{"compound": "GaN", "system": "Li_Ga–P_N, charge +1, spin 1/2, about C1 symmetry, nucleus: N with 1 P at 1.75 Å, 2 Ga at 1.99 to 2.00 Å and 1 Li at 2.00 Å, 1.75 Å from the atom with the most spin", "method": "r2SCAN on HSE06 geometries", "remark": "this charge is never the stable one", "quadrupolar coupling constant C_Q for nitrogen-14 [MHz]": 3.05, "Voronoi atomic spin population ρ [electrons]": 0.058}